Computed values

Cu1 Mn2 Se4 (space group Fd-3m) was studied in DFT-r2SCAN, where its unit-cell parameter a equals 10.46 Å.
Within DFT-r2SCAN, Br1 Te2 Tl5 (space group I4/mcm) is found to have a unit-cell parameter a of 9.126 Å and a unit cell dimension c of 13.16 Å.
As4 Mg2 Si1 Sn1 (space group I-4) was studied in DFT-r2SCAN, where its unit-cell parameter a equals 5.994 Å and its unit cell dimension c equals 11.35 Å.
Within DFT-PBEsol, a thin film exposing the (100) face of Rh8 Ru1 (t_film ≈ 8 Å, surface ∥ parent {110}_cubic) is found to have a unit-cell parameter a of 3.775 Å, a lattice constant b of 8.017 Å, an average nearest-neighbor distance of 2.561 Å and a thickness t measured between outermost atomic centres of 6.453 Å.